We ran PBEsol on C$_3$Ge$_2$Si$_5$ (R3m, no. 160) and found that its a is 3.225 angstrom and its lattice parameter c is 44.82 angstrom.
When ordered Al$_{1.5}$Ga$_{0.5}$O$_3$ (R$\bar{3}$, no. 148) is calculated with PBE (remark: doubtful: it includes the strain energy of another functional's geometry), the formation energy from the elements is -2.68 eV/atom.
When a (11$\bar{2}$0)-oriented ordered Ga$_{0.5}$Al$_{0.5}$Sb surface (R3m, no. 160) (8.8 Å film) is calculated with PBE, the conduction band minimum below the vacuum level is 3.98 eV.
When a (110)-oriented rock salt ClLi surface (19.7 Å film) is calculated with HSE06@PBE, the calculated band-gap energy is 6.40 eV. As measured, bulk ClLi (rock salt, Fm-3m) has a band gap of 9.4 eV (mostly low-temperature values).
When a (001)-oriented B20 NiSi surface (6.7 Å film) is calculated with r2SCAN+rVV10, the DOS within ~0.2 eV of E$_F$ is 0.353 states/eV per atom.
We ran LDA on HfO$_4$W (P2$_1$/c, no. 14) and found that its formation energy from the elements is -2.91 eV/atom.
When Co$_5$Ir$_3$ (Fmm2, no. 42) (under -3.6% of biaxial strain in the (100) plane ({11-20} on the underlying hexagonal axes)) is calculated with revTPSS, the DOS within ~0.4 eV of E$_F$ is 1.056 states/eV per atom, the spin polarization near E$_F$ is -13.12 % and the maximum local spin moment is 1.618 Bohr magnetons.
We ran WC on a film with its surfaces parallel to the (111) planes of Ag (about 9 Å thick, with Fe for the outermost Ag) and found that its DOS within ~0.2 eV of E$_F$ is 1.310 states/eV per atom, its spin polarization near E$_F$ is -75.92 % and its maximum local spin moment is 3.055 Bohr magnetons.
We ran LDA on O$_3$S$_3$Sc$_4$ (R32, no. 155) (remark: doubtful: it includes the strain energy of another functional's geometry) and found that its formation energy from the elements is -2.78 eV/atom.
When Al$_3$InMg$_3$O$_{12}$Sc$_2$ (Cm, no. 8) is calculated with r2SCAN, the mass density is 3.994 g/cm^3, the average nearest-neighbor distance ⟨d$_{NN}$⟩ is 1.930 angstrom, the a is 5.639 angstrom, the b is 9.768 angstrom, the lattice parameter c is 8.522 angstrom and the angle between the a and c axes of the conventional cell is 102.7 degrees.
We ran r2SCAN on a (11$\bar{2}$0)-oriented delta-NW surface (P$\bar{6}$m2, no. 187) (8.5 Å film) and found that its DOS within ~0.2 eV of E$_F$ is 0.456 states/eV per atom.
We ran PBE on the neutral Cu$_\text{i}$ defect in AsGa$_2$N (R3m, no. 160) (28-atom cell) and found that its DOS within ~0.4 eV of E$_F$ is 0.165 states/eV per atom.